Computed values

* the reaction CCCC* → CCC* + C* on Al-terminated θ-CuAl2(001): harmonic transition-state theory on rev-vdW-DF2 (remark: this method missed its lab check on barriers; the surface itself rearranges; a much lower path may exist) log10(k_rev/s⁻¹) at 300 °C, per site at unit coverages 2.8
* SiH2SiH2* dissociation to 2 SiH2* on the Si termination of NbSi2(10-12): harmonic transition-state theory on RPBE//rev-vdW-DF2 log10(k_rev/s⁻¹) at 300 °C, per site at unit coverages 8.1
* Al(CH3)2Cl(ads) → Al(CH3)2(ads) + Cl(ads) on Al-terminated γ-TiAl(110): harmonic transition-state theory on RPBE//rev-vdW-DF2 (remark: a lower minimum than the products' lies just after the saddle) log10(k_rev/s⁻¹) at 300 °C, per site at unit coverages 12.4
* Mo(PF2)2(PF3)3(ads) → Mo(PF2)2(PF3)2(ads) + PF3(ads) on Mo(110): harmonic transition-state theory on rev-vdW-DF2 (remark: this method missed its lab check on barriers; the barrier may be too low, as DFT didn't follow the whole path) log10(k_rev/s⁻¹) at 300 °C, per site at unit coverages 4.1
* the reaction cyclo[CH(SiI3)CHCHCHCH]* → (Cp)* + SiI3* on Si-terminated TaSi2(10-12): harmonic transition-state theory on RPBE//rev-vdW-DF2 log10(k_rev/s⁻¹) at 300 °C, per site at unit coverages -0.6, log10 of the reactive uptake coefficient per gas-surface collision at T = 300 °C -16.3
* reaction TiCpCl3* + SiH3* → TiCpCl2* + SiH3Cl* on Si-terminated C54-TiSi2(111): harmonic transition-state theory on rev-vdW-DF2 (remark: this method missed its lab check on barriers; a pose with a barely broken bond is lower; only an estimate, as no saddle converged) log10(k_rev/s⁻¹) at 300 °C, per site at unit coverages 7.8
* surface reaction Al(CH3)3I* + TiI3* ⟶ Al(CH3)2I* + Ti(CH3)I3* on the Al-terminated Al3Ti(110) slab: harmonic transition-state theory on RPBE//rev-vdW-DF2 (remark: an adsorbate has partly split; only an estimate, as no saddle converged) log10(k_rev/s⁻¹) at 300 °C, per site at unit coverages 6.6
* NH2(ads) → NH(ads) + H(ads) on Rh(111) with a preadsorbed NH density of 7.9 nm⁻², slab cell with a surface area of 1.01 nm²: harmonic transition-state theory on optB88-vdW//rev-vdW-DF2 (remark: the same calculation in rev-vdW-DF2 missed its lab check on clean surfaces' barriers; the barrier may be too high, as the path starts above the reactants' lowest state) log10(k_rev/s⁻¹) at 300 °C, per site at unit coverages 6.2
* the reaction CuCl* + B* → Cu* + BCl* on Cu(111): harmonic transition-state theory on RPBE//rev-vdW-DF2 (remark: the saddle is only one stage's, and another may be higher; DFT didn't follow the whole path) log10(k_rev/s⁻¹) at 300 °C, per site at unit coverages 2.1
* the reaction MoO(HCl)NCl3* → MoONCl3* + HCl* on Mo/N-terminated β-Mo2N(001): harmonic transition-state theory on optB88-vdW//rev-vdW-DF2 (remark: the same calculation in rev-vdW-DF2 missed its lab check on barriers; a lower minimum than the products' lies just after the saddle; only an estimate, as no saddle converged) log10(k_rev/s⁻¹) at 300 °C, per site at unit coverages 9.2
* the reaction SiIOC(CH3)(CHC(CH3)(O))* → SiOC(CH3)(CHC(CH3)(O))* + I* on Ni/Si-terminated NiSi(111): harmonic transition-state theory on RPBE//rev-vdW-DF2 (remark: the surface itself rearranges) log10(k_rev/s⁻¹) at 300 °C, per site at unit coverages 0.3
* H2* → 2 H* on acac-precovered Ru(0001) (1.9 acac/nm²), 1.59 nm² cell, acac: acetylacetonate: harmonic transition-state theory on RPBE//rev-vdW-DF2 log10(k_rev/s⁻¹) at 300 °C, per site at unit coverages 8.5, log10 of the unblocked reaction probability per gas-surface encounter at 300 °C (no blocking by the layer) -0.7
* reaction [CH3][N]1[SiH]2[N]([CH3])[C]12[CH3]* → cyclo[C(CH3)N(CH3)SiHN(CH3)]* on Ir(111): harmonic transition-state theory on optB88-vdW//rev-vdW-DF2 (remark: the same calculation in rev-vdW-DF2 missed its lab check on barriers; it probably has a faster way to split; further bonds break past the saddle) lg(k_rev/s⁻¹) at 300 °C 5.1, log10 of the reactive uptake coefficient per gas-surface collision at T = 300 °C 0.0
* decomposition of the PF adsorbate to F and P adatoms on silicon-terminated tetragonal MoSi2(112): harmonic transition-state theory on rev-vdW-DF2 (remark: this method missed its lab check on barriers; the surface itself rearranges) log10(k_rev/s⁻¹) at 300 °C, per site at unit coverages -6.3
* surface reaction SiBr3N(CH3)2(a) → SiBr2N(CH3)2(a) + Br(a) on the Si termination of TiSi(210) (unit cell axes b < c < a): harmonic transition-state theory on RPBE//rev-vdW-DF2 (remark: the saddle is mainly another motion than the bond's breaking) log10(k_rev/s⁻¹) at 300 °C, per site at unit coverages -6.4, log10 of the reactive uptake coefficient per gas-surface collision at T = 300 °C -14.3
* O2(a) → 2 O(a) step on a Mo3Si(110) slab with Si termination: harmonic transition-state theory on rev-vdW-DF2 (remark: this method missed its lab check on barriers; a lower minimum than the products' lies just after the saddle; it probably has a faster way to split) log10(k_rev/s⁻¹) at 300 °C, per site at unit coverages -18.6
* reaction SiHI(a) → SiI(a) + H(a) on IrSi(011), Si termination, b < a < c axis convention: harmonic transition-state theory on rev-vdW-DF2 (remark: this method missed its lab check on barriers; an adsorbate has partly split; the saddle has no imaginary mode on a rigid slab) log10(k_rev/s⁻¹) at 300 °C, per site at unit coverages 9.5
* step NH3* + Cl* → NH2* + HCl* on NiSi2(111) with Si termination: harmonic transition-state theory on rev-vdW-DF2 (remark: this method missed its lab check on barriers) log10(k_rev/s⁻¹) at 300 °C, per site at unit coverages 13.1
* surface decomposition of COH* to CO* + H* on the Si termination of tetragonal-phase WSi2(112): harmonic transition-state theory on rev-vdW-DF2 (remark: this method missed its lab check on barriers; a lower minimum than the products' lies just after the saddle) log10(k_rev/s⁻¹) at 300 °C, per site at unit coverages 1.9